Q: What does r²SCAN give for Ba3ErRu2O9 (P63/mmc)?
A: The m*_DOS (electrons) is 15 m_e, the conduction-band effective DOS at 300 K is 1.4e+21 cm^-3, the CB1–CB2 separation within the CBM spin channel is 0.00 eV, the hole mass is 4.4 m_e, the DOS effective mass m*_DOS (holes) is 5.9 m_e and the valence band effective density of states Nv at 300 K is 3.6e+20 cm^-3.